First-principles data

With HSE06 hybrid DFT, we obtain for trigonal Sn2Ni2ScLa (P-3m1, #164) (+1.5% shear strain between [11-20] and [0001]) a density of states within about 0.2 eV of the Fermi energy of 0.317 states/eV per atom, an elastic strain energy of 0.691 meV per atom and a shear stress τ of 0.719 GPa. Calculations on tetragonal ZnIr2Zr (P4/mmm, #123) (+1.5% biaxial strain in the (110) plane) with DFT (PBEsol) yield a min. optical phonon freq. at Γ (imag. as negative) of 112.6 cm⁻¹.